First-principles data

1. Magnéli phase Ti₅O₉: hybrid DFT (HSE06) largest atomic moment 0.65 μB, magnetisation 0.00 T, lead of parallel spins over the best other order -3 meV per magnetic atom
2. Ag₆AlF₁₂ in R-3: DFT (r2SCAN) (remark: the magnetic order is undecided) largest atomic moment 0.32 μB, magnetisation 0.13 T, size of the spin polarisation at Fermi level 100 %, lead of parallel spins over the best other order 2 meV per magnetic atom
3. Sr2LuOsO6 in P21/c: hybrid DFT (HSE06) largest atomic moment 1.43 μB, magnetisation 0.00 T, lead of parallel spins over the best other order -32 meV per magnetic atom
4. HfMoN₂ in P4/mmm: DFT (r2SCAN) largest atomic moment 1.08 μB, magnetisation 0.00 T, size of the spin polarisation at Fermi level 0.00 %, lead of parallel spins over the best other order -101 meV per magnetic atom
5. LiBa₂Fe₂N₃ in C2/c: DFT (r2SCAN) largest atomic moment 2.48 μB, magnetisation 0.00 T, lead of parallel spins over the best other order -432 meV per magnetic atom
6. CuNi₃O₆ in P-1: DFT (r2SCAN) (remark: the magnetic order is undecided) largest atomic moment 0.79 μB, magnetisation 0.11 T, size of the spin polarisation at Fermi level 100 %
7. Mn₂VSbO₆ in Pnma: r²SCAN+U largest atomic moment 4.05 μB, magnetisation 0.00 T, lead of parallel spins over the best other order -13 meV per magnetic atom
8. Mn₂InGe in I4mm: DFT (r2SCAN) largest atomic moment 3.71 μB, magnetisation 0.02 T, size of the spin polarisation at Fermi level 1 %, lead of parallel spins over the best other order -129 meV per magnetic atom
9. Ca₃Fe₃(AsO₄)₄ in P2₁/c: r²SCAN+U largest atomic moment 3.42 μB, magnetisation 0.00 T, lead of parallel spins over the best other order -9 meV per magnetic atom
10. Ca₃Mo₂O₇ in Cc: r²SCAN+U largest atomic moment 1.05 μB, magnetisation 0.00 T, lead of parallel spins over the best other order -39.1 meV per magnetic atom
11. Y2Rh3Ge5 in Ibam: DFT (r2SCAN) (remark: the magnetic order is undecided) largest atomic moment 0.11 μB, magnetisation 0.01 T, size of the spin polarisation at Fermi level 9 %, lead of parallel spins over the best other order 0.3 meV per magnetic atom
12. Fe₂Ni₅Al in I4/mmm: DFT (r2SCAN) largest atomic moment 2.96 μB, magnetisation 1.04 T, size of the spin polarisation at Fermi level 37 %, lead of parallel spins over the best other order 11 meV per magnetic atom
13. CaNi₅ in P6/mmm: DFT (PBEsol) (remark: the magnetic order is undecided) largest atomic moment 0.48 μB, magnetisation 0.30 T, size of the spin polarisation at Fermi level 42 %, lead of parallel spins over the best other order 3 meV per magnetic atom
14. α-Cu3V2O8 in P-1: r²SCAN+rVV10 largest atomic moment 0.67 μB, magnetisation 0.00 T, lead of parallel spins over the best other order -10 meV per magnetic atom
15. Sc₄CoNi₂ in I4/mmm: DFT (r2SCAN) largest atomic moment 1.35 μB, magnetisation 0.16 T, size of the spin polarisation at Fermi level 32 %, lead of parallel spins over the best other order 17 meV per magnetic atom
16. Mn₂SbO₂(AsO₄) in Pnma: r²SCAN+U largest atomic moment 4.12 μB, magnetisation 0.00 T, lead of parallel spins over the best other order -7 meV per magnetic atom
17. La₂Co₂Ag in P4/mbm: DFT (r2SCAN) largest atomic moment 1.47 μB, magnetisation 0.00 T, size of the spin polarisation at Fermi level 0.00 %, lead of parallel spins over the best other order -27 meV per magnetic atom
18. MgCrF₆ in R-3: r²SCAN+U largest atomic moment 1.64 μB, magnetisation 0.24 T, lead of parallel spins over the best other order 1 meV per magnetic atom
19. Ca3LaCr2Ti2O12 in P1: DFT (r2SCAN) largest atomic moment 2.01 μB, magnetisation 0.00 T, lead of parallel spins over the best other order -16 meV per magnetic atom
20. Y₃Fe₂Si₃ in Cmcm: DFT (r2SCAN) largest atomic moment 2.36 μB, magnetisation 0.00 T, size of the spin polarisation at Fermi level 0.00 %, lead of parallel spins over the best other order -53 meV per magnetic atom
21. GaCr5Se8 in C2/m: DFT (r2SCAN) largest atomic moment 2.96 μB, magnetisation 0.58 T, lead of parallel spins over the best other order 6 meV per magnetic atom
22. CuMn2(PO4)2 in P-1: r²SCAN+U largest atomic moment 4.19 μB, magnetisation 0.68 T, lead of parallel spins over the best other order -28 meV per magnetic atom
23. LuV₂O₆ in C2/m: hybrid DFT (HSE06) largest atomic moment 0.72 μB, magnetisation 0.00 T
24. Fe3CoGa in R-3m: r²SCAN+rVV10 largest atomic moment 2.92 μB, magnetisation 1.83 T, size of the spin polarisation at Fermi level 43 %, lead of parallel spins over the best other order 89 meV per magnetic atom